Simulation summary

When hole-type charge carriers in Sb2Sr (space group P21/m, #11) is calculated with HSE06 with spin–orbit coupling, the highest power factor over relaxation time (with a coefficient of at least 100 microvolt per K, 300 K) is 4.4 ×10¹⁰ W/(m K² s) and the highest power factor over relaxation time (with a coefficient of at least 100 microvolt per K, 600 K) is 17 ×10¹⁰ W/(m K² s).

When electron transport in GeOSe (space group P21/c, #14) is calculated with r2SCAN with spin–orbit coupling, the highest power factor over relaxation time (with a coefficient of at least 100 microvolt per K, 300 K) is 5.7 ×10¹⁰ W/(m K² s).